Simulation summary

1. gas-phase dissociative electron attachment e⁻ + IrMe2 → IrMe⁻ + CH3: r²SCAN-D4//ωB97X-D3(BJ) (remark: not checked against measurements) 0 K thermochemical limit for the reaction 1.51 eV
2. 4H-SiC (P63mc), Ni on Si's site, 4H polytype, charge -2, spin 1, on the hexagonal site of Si, about C3v symmetry, nucleus: C with 4 Si at 1.87 to 1.90 Å, 4.77 Å from the atom with the most spin, mean of 6 alike: HSE ¹³C Fermi contact term a 3.99 MHz, dipolar ¹³C hyperfine coupling constant T (A∥ = a_iso + 2T) 0.73 MHz, ∫(ρ↑ − ρ↓) dV over the atom's Voronoi cell 0.011 electrons, PAW-sphere s spin population of the atom 0.001 electrons, l = 1 component of the spin population in the atom's PAW sphere 0.006 electrons
3. reaction Ru(tmm)* → Ru(CH2C(CH)CH2)* + H* on Ru(0001) precovered with 11.8 O per nm², 1.02 nm² cell, tmm: trimethylenemethane: harmonic transition-state theory on optB88-vdW//rev-vdW-DF2 (remark: the same calculation in rev-vdW-DF2 missed its lab check on clean surfaces' barriers; the layer rearranges into a higher form than its reference, and a lower one may exist) log10 of the forward rate constant in s⁻¹ at 200 °C -5.6, log10 of the forward rate constant in s⁻¹ at 300 °C -2.4, log10 of the forward rate constant in s⁻¹ at 400 °C -0.2, log₁₀(k_−1/s⁻¹), reverse step, per site with θ = 1 for each reacting adsorbate, T = 300 °C 7.2
4. monoclinic (P21/c) ZrO2 with Ga on 6.25% of the cation sites and compensating vacancies on 1.56% of the O sites, clamped to the polar phase's (001) plane at 0% biaxial strain, in its own lowest orientation, one quasi-random Zr30Ga2O63 cell: r²SCAN+rVV10 volume per cation site 34.70 Å3, mean in-plane stress (tensile positive) -0.2 GPa
5. InGaZnO4 (amorphous, quench rate = 270 K/ps), In atom (bonded to 4 O; 3.65 Å from the defect) at an O vacancy (charge 0; the missing O was bonded to 1 In, 2 Ga and 1 Zn; nearest metals In at 1.2 Å, Ga at 1.7 Å, Ga at 2.3 Å, Zn at 2.6 Å and In at 3.6 Å): r²SCAN (remark: such values missed their lab check, which had only other elements; a learned potential made the glass) ¹¹⁵In quadrupolar coupling constant C_Q 194 MHz, asymmetry parameter η of the electric field gradient tensor 0.17
6. dissociation of SiHN(C(CH3)(NCH3))(CH3)* into SiN(C(CH3)(NCH3))(CH3)* and H* on the Si-terminated (011) surface of MnP-type RhSi (axes b < a < c): rev-vdW-DF2 (remark: this method missed its lab check) energy barrier for the surface reaction from the adsorbed initial state 0.36 eV
7. amorphous Ta2O5 with 4.7 OH/nm², MoCl5 adsorbed on a full inhibitor layer of acetic acid (bound by AcOH + OH* → C2H3O2* + H2O; 3.9 per nm²), 1.27 nm² supercell: transition-state theory on HSE06-D3(BJ)//r²SCAN+rVV10 (remark: not checked against measurements; one patch of a glass that a learned potential made; the slab has a lower form; with estimated vibrations) E_a(molecular desorption, 400 °C) in the Arrhenius rate law 1.39 eV, log10 of the molecular desorption rate constant in s⁻¹ at 250 °C 3.5, log10 of the molecular desorption rate constant in s⁻¹ at 400 °C 6.5, log10 of the molecular desorption rate constant in s⁻¹ at 550 °C 8.4
8. monoclinic (P21/c) Hf0.5Zr0.5O2 with Se on 3.12% of the anion sites, fully relaxed, single Hf16Zr16O62Se2 SQS: DFT-LDA ε_r^S (static, mean) 20.1, lowest principal static dielectric constant at constant strain 16.2, intermediate principal component of the static permittivity tensor (clamped) 21.5, highest principal component of the static clamped-strain permittivity 22.7
9. amorphous Si3N4 with 4.3 NH2 and 4.3 NH per nm², reaction [C2H3O2]* + RuCp2 → C5H5* + [C2H3O2]Ru(C5H5) (RuCp2 = bis(cyclopentadienyl)ruthenium) at a full inhibitor layer of acetic acid (bound by AcOH + NH2* → C2H3O2* + NH3; 4.3 per nm²), less one molecule per cell,, 1.16 nm² cell, gas at 10 Pa: transition-state theory on HSE06-D3(BJ)//r²SCAN+rVV10 (remark: not checked against measurements; from a constrained structure, not a true saddle; its edge-sharing tetrahedra may be unusually reactive; one patch of a glass that a learned potential made; the slab has a lower form; with estimated vibrations) log10 of the first-order rate constant for reaction of the adsorbed species, in s⁻¹, at 250 °C -36.2
10. a-HfO2 surface, F surface density 6.7 nm⁻², reaction Hf(PMe3)* + 4 F* → Hf vacancy + HfF4(PMe3)(g) at a top Hf atom (originally bonded to 5 F and 1 O), 1.19 nm² surface cell: rev-vdW-DF2//r²SCAN+rVV10 (remark: not checked against measurements; a state may be metastable; one patch of a glass that a learned potential made; the surface is metastable, as it has a lower form) desorption energy (E_des) of the etch product 3.63 eV
11. amorphous HfF4 (a-HfF4), reaction Hf* + 4 F* + 3 C2H6(g) → Hf vacancy + HfF(C2H5)3(g) + 3 HF(g) at a top Hf atom (originally bonded to 6 F), 1.39 nm² surface cell: rev-vdW-DF2//r²SCAN+rVV10 (remark: r2SCAN+rVV10 missed its lab check on which materials etch; one site of one small amorphous model) ΔE_overall per atom removed 9.51 eV
12. MeOH adsorbed on α-cristobalite SiO2(101) with 2.4 OSiMe3 and 2.4 OH per nm², intact molecule, surface coverage 0.61 nm^-2: HSE06-D3//r²SCAN+rVV10 (remark: not checked against measurements; one of several forms of this termination) E_ad (negative values indicate attraction to the surface) -0.72 eV
13. vapor-phase conversion of TiF4 and SiH2Cl2 into TiHF3 and SiHCl2F by exchange of ligands: PBE0-D3(BJ)//ωB97X-D3(BJ) (remark: not checked against measurements) enthalpy of reaction at 298 K 58.3 kJ mol⁻¹
14. reaction GeO(OH)(g) → GeO(g) + OH(g): ωB97M-V//ωB97X-D3(BJ) (remark: not checked against measurements) dissociation energy at 0 K 1.61 eV
15. an O vacancy near the interface of amorphous HfO2 on amorphous InGaZnO4, 4.1 Å into the amorphous InGaZnO4 from interface 2, at a site bonded to 1 Ga + 3 In: HISS (remark: one site in one model; a metastable level in HSE06; the glass itself may hold the carrier; the same calculation in HSE06 missed its lab check) E(+1/0) − E_V, with E_V of amorphous InGaZnO4 3.18 eV
16. aqueous oxidation of the Si-H bond of Si(OSiH3)3-H (a cluster model of silicon's native oxide) by HO2⁻, reactants plus 3 explicit H2O, etchant conc. 1 M, multistep oxidative route: ωB97M-V/C-PCM//B3LYP-D4 (remark: this method missed its lab check; probably too high, as this functional overestimates saddles with a long O-O bond) Gibbs free energy barrier at 25 °C (largest rise from the reactants or any preceding minimum) 69.9 kJ mol⁻¹, log10 of the pseudo-first-order Eyring rate constant per bond in s⁻¹ at 25 °C and 1 mol/L etchant 0.5
17. intermediate of the gas-phase ligand exchange Ni(tmeda)Cl2 + AlH3 → NiH(tmeda)Cl + AlH2Cl, triplet, with both the old and the new bonds; tmeda: tetramethylethylenediamine: ωB97X-D3(BJ) S_rel (298 K, 1 bar, separated reactants as zero) -157.3 J/(mol K), bond length d_Ni–Al of the additional bond between the two reacting species 2.77 angstrom, Mayer bond order of the additional Ni–Al bond between the two reactants 0.22, Hirshfeld charge of the first reactant fragment 0.19 e, sum of atomic spin populations over the first reactant 1.93
18. bare CoSi2(111) slab whose topmost trilayer is Si–Co–Si, F atom (bonded to Si of the surface; one of 3 alike) of reacted NF3 (split into N (on Co and Si) and 3 × F (on Si)), θ = 0.91 nm⁻²: PBEsol ΔSCF on r²SCAN+rVV10 geometries (remark: its lab check passed, but had no case like this; other products may be lower) F 1s core-electron binding energy (CEBE) from E_F on a scale anchored to one measured line 684.85 eV
19. an extra Cu atom in amorphous Si4O5N2, charge +1, mean over cells: HSE06 on r²SCAN geometries (remark: not checked against measurements; a learned potential made the glass) diffusion barrier for 10 Å of travel starting at the global-minimum site 1.77 eV
20. AlHF/Rh(111): RPBE//rev-vdW-DF2 (remark: the same calculation in rev-vdW-DF2 missed its lab check; a bond is so stretched that an adsorbate may be little more than its pieces) reaction energy for formation from Al(s) and HF(g) -3.04 eV
21. gas-phase dissociative ionization e⁻ + PhCHO → C7H5O (SMILES O=[C]c1ccccc1) + H⁺ + 2 e⁻, parent molecule: benzaldehyde: CCSD(T)//ωB97X-D3(BJ) 0 K thermochemical limit for the reaction 17.46 eV
22. sinoite (disilicon dinitride oxide), oxygen–silicon divacancy (V(O)–V(Si)), charge -1, spin 1/2, about C1 symmetry, nucleus: Si with 1 O at 1.64 Å and 3 N at 1.69 to 1.76 Å, 1.69 Å from the atom with the most spin: PBEsol on HSE06 geometries ∫(ρ↑ − ρ↓) dV over the atom's Voronoi cell 0.007 electrons
23. (100) slab in vacuum with 6 cation layers cleaved from bulk θ-Al2O3 (space group C2/m), planes indexed in a 11.8 × 2.9 × 5.6 Å lattice, (2×1) surface mesh, loading of 2 H2O/33 Å² on each face: one-shot HSE06 on r²SCAN+rVV10 orbitals and geometries (remark: not checked against measurements) energy with respect to the bulk α phase (corundum, R-3c) and gas-phase H2O at 0 K 60.5 meV per cation, energy of the crystal that it was cut from relative to the bulk α (corundum, R-3c) phase 45.1 meV per cation
24. gaseous ReO2Me, name: methyldioxorhenium: ωB97M-V//ωB97X-D3(BJ) weight of Re-centered 5d orbitals in the vertical-ionization hole orbital 64 %, weight of Re-centered 6s orbitals in the vertical-ionization hole orbital 23 %, weight of O-centered 2p orbitals in the vertical-ionization hole orbital 10 %, rms radius of the orbital vacated by ionization without geometry relaxation 1.4 angstrom